First-principles data

HSE06 hybrid DFT gives interstitial H in non-crystalline In-Sn oxide of metal ratio In:Sn = 1:1 (remark: a learned potential made the glass; probably too shallow; leaves out levels buried in the valence band) a std. dev. over sites of the occupied H KS level, charge -1 of 0.27 eV.